| Compound | Symmetry | System | Functional | Remark | Result |
|---|---|---|---|---|---|
| HfSiO₄ | No. 141 | Be_Hf | HSE06 | - | lowest stable charge state q -2 e |
| amorphous indium gallium zinc oxide with an atomic ratio of In:Ga:Zn = 3:2:1 | - | O atom (bonded to 1 In, 1 Ga and 1 Zn at 1.81 to 2.18 Å), defect-free, quenched sample 3 | r²SCAN | such values missed their lab check; a learned potential made the glass | ¹⁷O quadrupolar coupling constant C_Q 2.64 MHz; asymmetry parameter η of the electric field gradient tensor 0.48 |